monoclinic HgGe4Br8 (space group No. 12)
functional: r²SCAN+rVV10
heat of formation: -0.47 eV per atom

monoclinic Rb3PaNp2S6 (space group No. 12)
functional: r²SCAN+rVV10
heat of formation: -1.85 eV per atom

rhombohedral Na3Ce3SnS8 (space group No. 166)
functional: r²SCAN+rVV10
heat of formation: -1.74 eV per atom

orthorhombic ScNi6Cu6 (space group No. 71)
functional: r2SCAN
heat of formation: -0.06 eV per atom

hexagonal HfZrPd4Al2 (space group No. 187)
functional: r2SCAN
heat of formation: -0.85 eV per atom

Hf2FeRh (space group Fm-3m)
functional: r2SCAN
heat of formation: -0.53 eV per atom

orthorhombic PmAcS3 (space group No. 62)
functional: r²SCAN+rVV10
heat of formation: -2.50 eV per atom

tetragonal ZrTi2Ga4 (space group No. 139)
functional: r2SCAN
heat of formation: -0.58 eV per atom

tetragonal Cs4Sr3F10 (space group No. 139)
functional: r2SCAN
heat of formation: -3.57 eV per atom

trigonal Zn4Ga7Al (space group No. 164)
functional: r2SCAN
heat of formation: 0.09 eV per atom

monoclinic La3Sc2Se7 (space group No. 12)
functional: r²SCAN+rVV10
heat of formation: -2.18 eV per atom

V2CoGa (space group P4/mmm)
functional: r2SCAN
heat of formation: -0.23 eV per atom

orthorhombic LaAuGaAl2 (space group No. 44)
functional: r2SCAN
heat of formation: -0.71 eV per atom

hexagonal TaAlB4 (space group No. 191)
functional: r2SCAN
heat of formation: -0.38 eV per atom

orthorhombic BaRu3Ge6 (space group No. 63)
functional: r2SCAN
heat of formation: -0.34 eV per atom

Sr2CaAuN (space group P4/mmm)
functional: r²SCAN+rVV10
heat of formation: -0.71 eV per atom

tetragonal Rb2TlIrO4 (space group No. 119)
functional: r2SCAN
heat of formation: -1.13 eV per atom

orthorhombic TaNiAl (space group No. 74)
functional: r2SCAN
heat of formation: -0.49 eV per atom

orthorhombic scandium tungstate
functional: r2SCAN
heat of formation: -2.79 eV per atom
lab value: formation enthalpy = -4657 kJ/mol

monoclinic C10H10Cl2N6O2Zn (space group No. 11)
functional: r²SCAN+rVV10
heat of formation: -0.31 eV per atom

Hf2Zr3Cu3 (space group Immm)
functional: r2SCAN
heat of formation: -0.06 eV per atom

monoclinic La6CoPd2 (space group No. 14)
functional: r2SCAN
heat of formation: -0.37 eV per atom

LiSrAmTeO6 (space group Pc)
functional: r2SCAN
heat of formation: -2.38 eV per atom

Sc2Pt3In5 (space group Cmc21)
functional: r2SCAN
heat of formation: -0.74 eV per atom